Computed values

At the PBE level, ordered Hf0.5Zr0.5N [P3m1] (remark: doubtful: it includes the strain energy of another functional's geometry) shows an energy relative to the P-3m1 ordering of -4.300 meV per atom.